{"compound": "initially bare α-Al2O3(0001), then modified (O replaced by 2 Cl: 5.1 per nm²)", "system": "recoil ejection of AlCl2 from the surface, kick along the outward normal to the group AlCl2 as a whole, which has 2 Al-Cl bonds to the surface and whose Al lies 1.59 Å below the highest atom, 1.37 nm² cell at 0 K", "method": "DFT-r2SCAN", "mean length of its Al-Cl bonds to the surface before the kick [Å]": 2.23, "mean Al-Cl bond length within the group before the kick [Å]": 2.08, "total QTAIM charge of the group prior to recoil [e]": 0.80, "Bader partial charge on the recoil aluminum atom before it is kicked [e]": 2.38, "average Bader charge on the bonded Cl neighbours prior to recoil [e]": -0.82}